formula  case  theory  remark  overall free-energy barrier ΔG‡ (25 °C, largest climb from the reactants or any earlier minimum) [kJ mol⁻¹]  common logarithm of the transition-state theory (TST) rate per bond per second in 1 molar etchant at 25 °C
Si–O bond cleavage in Si(OH)3-OSn(OH)3 (tin silicate cluster model) by HF in aqueous solution  3 additional explicit H₂O, etchant at 1 mol L⁻¹, associative reaction path  ωB97M-V/SMD//B3LYP-D4  this method missed its lab check; the metal has fewer neighbors than in many solids, so may react far more easily than its film; the metal may hold too few waters; forms with a further bridge, which can be much lower, were left out  57.6  2.7